DFT results

DFT-LDA predicts that Pd$_{5}$NiGe$_{4}$ in Pm, #6 (ε_[100] = +0.75%, uniaxial) has a mean density of states in a window of roughly ±0.2 eV centred on E$_{F}$ of 0.208 states/eV per atom.
vdW-DF2 predicts that YNi4GaAl2 in R-3m has a mean density of states in a window of roughly ±0.2 eV centred on E$_{F}$ of 0.486 states/eV per atom.
DFT (PBEsol) gives HfZr$_{2}$In in P4/mmm, #123 a mean density of states in a window of roughly ±0.2 eV centred on E$_{F}$ of 0.767 states/eV per atom, a G$_{Hill}$ of 57.39 GPa, a Young's modulus (Voigt–Reuss–Hill average) of 146.3 GPa, a stiffness matrix element C11 of 155.7 GPa, a stiffness matrix element C12 of 81.33 GPa and a stiffness matrix element C13 of 85.80 GPa.
HSE06 hybrid DFT predicts that TiMo$_{3}$ in Fm$\bar{3}$m, #225 has a mean density of states in a window of roughly ±0.2 eV centred on E$_{F}$ of 0.668 states/eV per atom and a ⟨v$_{F}$⟩ of 6.667 10⁵ m/s.
HSE03 gives Y$_{4}$CNS$_{2}$ in P2/m, #10 ((001) biaxial strain, ε = +0.8%) a mean density of states in a window of roughly ±0.2 eV centred on E$_{F}$ of 0.201 states/eV per atom, an E(ε) − E(0) of 1.761 meV per atom and a mean in-plane stress (negative in compression) of 1.973 GPa.
HSE06 hybrid DFT gives ZnAl$_{5}$ in Cmmm, #65 a mean density of states in a window of roughly ±0.2 eV centred on E$_{F}$ of 0.269 states/eV per atom.
vdW-DF3-opt1 predicts that MgZnSSe in P2/m, #10 (pressure: 6 GPa) has a mean density of states in a window of roughly ±0.2 eV centred on E$_{F}$ of 0.184 states/eV per atom.
N12 predicts that AgRu7 in Fm-3m (on the lattice of AgAl7) has a mean density of states in a window of roughly ±0.2 eV centred on E$_{F}$ of 1.712 states/eV per atom.